Q: What does HSE06 hybrid DFT give for Ti₂TaIr (space group P4₂/mmc, no. 131)?
A: The near-Fermi-level density of states (DOS, window half-width ≈ 0.2 eV) is 0.749 states/eV per atom.

Task: estimate the DFT (PBEsol) result for IrCo2Al3 (space group Cmmm).
Answer: near-Fermi-level density of states (DOS, window half-width ≈ 0.2 eV) 0.433 states/eV per atom, GH 121.4 GPa, VRH Young's modulus 305.5 GPa, free-carrier plasma energy averaged over all directions 3.939 eV, mean ρ0 × λ over crystal directions 17.94 10⁻¹⁶ Ω m² and isotropic Poisson ratio (VRH) 0.258

Q: What does WC give for CaCuAg (space group Imma, no. 74)?
A: The near-Fermi-level density of states (DOS, window half-width ≈ 0.2 eV) is 0.600 states/eV per atom.

Task: estimate the WC result for L12 tantalum trialuminide.
Answer: near-Fermi-level density of states (DOS, window half-width ≈ 0.2 eV) 0.547 states/eV per atom and average Fermi velocity 5.695 10⁵ m/s